cubic LiNa3I4 (Pm-3m, No. 221) by PET-OMAD-S (machine-learned potential) (remark: doubtful: the cell and its end members may not have kept one structure) → formation energy referenced to the Fm-3m phases of NaI and LiI 17.01 meV per atom